We ran r²SCAN on Ag4CdGe2S7 (Cc) and found that its maximum longitudinal piezoelectric modulus e is 0.36 C/m2, its longitudinal piezoelectric d constant maximised over direction is 9.2 pC/N, its maximum shear piezoelectric coefficient d is 16.5 pC/N, its magnitude of the hydrostatic piezoelectric strain constant is 2.8 pC/N, its maximum longitudinal g coefficient is 94.6 mV m/N and its (k_t²)_max is 1.5 %. We ran r2SCAN+rVV10 and r2SCAN on Mg4ZnSe5 (R3m) and found that its maximum longitudinal piezoelectric modulus e is 0.24 C/m2, its longitudinal piezoelectric d constant maximised over direction is 4.4 pC/N, its maximum shear piezoelectric coefficient d is 8.0 pC/N, its magnitude of the hydrostatic piezoelectric strain constant is 0.1 pC/N, its maximum longitudinal g coefficient is 67.2 mV m/N and its (k_t²)_max is 1.0 %. When Bi6TiO8(PO4)2 (C2) is calculated with r²SCAN, the maximum longitudinal piezoelectric modulus e is 2.97 C/m2, the longitudinal piezoelectric d constant maximised over direction is 20.2 pC/N, the maximum shear piezoelectric coefficient d is 32.2 pC/N, the magnitude of the hydrostatic piezoelectric strain constant is 26.7 pC/N, the maximum longitudinal g coefficient is 53.5 mV m/N and the (k_t²)_max is 15.2 %. We ran r²SCAN on Al10Si2O19 (Pm) and found that its maximum longitudinal piezoelectric modulus e is 0.51 C/m2, its longitudinal piezoelectric d constant maximised over direction is 5.5 pC/N, its maximum shear piezoelectric coefficient d is 6.4 pC/N, its magnitude of the hydrostatic piezoelectric strain constant is 1.9 pC/N, its maximum longitudinal g coefficient is 90.2 mV m/N and its (k_t²)_max is 3.1 %. When Ba2YGaTe5 (Cmc2_1) is calculated with r2SCAN+rVV10 and r2SCAN, the maximum longitudinal piezoelectric modulus e is 0.14 C/m2, the magnitude of the hydrostatic piezoelectric strain constant is 3.7 pC/N, the maximum longitudinal g coefficient is 81.9 mV m/N, the (k_t²)_max is 0.3 %, the largest thin-film piezoelectric coefficient e31,f is 0.39 C/m2 and the energy harvesting figure of merit in the optimum orientation is 1.2 GPa. When Ag2HgSiTeS3 (Cm) is calculated with r2SCAN+rVV10 and r2SCAN, the maximum longitudinal piezoelectric modulus e is 0.46 C/m2, the longitudinal piezoelectric d constant maximised over direction is 11.4 pC/N, the maximum shear piezoelectric coefficient d is 28.7 pC/N, the magnitude of the hydrostatic piezoelectric strain constant is 4.3 pC/N, the maximum longitudinal g coefficient is 97.0 mV m/N and the (k_t²)_max is 2.0 %. We ran r2SCAN+rVV10 and r2SCAN on CaAgSb (P63mc) and found that its maximum longitudinal piezoelectric modulus e is 0.73 C/m2, its longitudinal piezoelectric d constant maximised over direction is 11.4 pC/N, its maximum shear piezoelectric coefficient d is 11.9 pC/N, its magnitude of the hydrostatic piezoelectric strain constant is 5.0 pC/N, its maximum longitudinal g coefficient is 53.5 mV m/N and its (k_t²)_max is 3.1 %. We ran r2SCAN+U and HSE06 on MnFeV4O12 (C2) and found that its maximum longitudinal piezoelectric modulus e is 0.11 C/m2, its longitudinal piezoelectric d constant maximised over direction is 2.2 pC/N, its maximum shear piezoelectric coefficient d is 8.5 pC/N, its magnitude of the hydrostatic piezoelectric strain constant is 0.9 pC/N, its maximum longitudinal g coefficient is 26.1 mV m/N and its (k_t²)_max is 0.2 %. When PbB4O7 (lead tetraborate) (Pmn2_1) is calculated with r²SCAN, the maximum longitudinal piezoelectric modulus e is 0.84 C/m2, the longitudinal piezoelectric d constant maximised over direction is 2.5 pC/N, the maximum shear piezoelectric coefficient d is 4.3 pC/N, the magnitude of the hydrostatic piezoelectric strain constant is 5.0 pC/N, the maximum longitudinal g coefficient is 20.1 mV m/N and the (k_t²)_max is 1.6 %. When BaO3 (Aea2) is calculated with r²SCAN, the maximum longitudinal piezoelectric modulus e is 0.60 C/m2, the longitudinal piezoelectric d constant maximised over direction is 12.5 pC/N, the maximum shear piezoelectric coefficient d is 20.1 pC/N, the magnitude of the hydrostatic piezoelectric strain constant is 7.0 pC/N, the maximum longitudinal g coefficient is 167 mV m/N and the (k_t²)_max is 7.0 %. When BiGaTeO6 (P312) is calculated with r²SCAN, the maximum longitudinal piezoelectric modulus e is 0.43 C/m2, the longitudinal piezoelectric d constant maximised over direction is 3.8 pC/N, the maximum shear piezoelectric coefficient d is 8.2 pC/N, the magnitude of the hydrostatic piezoelectric strain constant is 0.0 pC/N, the maximum longitudinal g coefficient is 19.4 mV m/N and the (k_t²)_max is 0.4 %. When Ga4SnSb2Se (I-42m) is calculated with r2SCAN+rVV10 and r2SCAN, the maximum longitudinal piezoelectric modulus e is 0.41 C/m2, the longitudinal piezoelectric d constant maximised over direction is 5.0 pC/N, the maximum shear piezoelectric coefficient d is 9.3 pC/N, the magnitude of the hydrostatic piezoelectric strain constant is 0.0 pC/N, the maximum longitudinal g coefficient is 31.0 mV m/N and the (k_t²)_max is 1.0 %.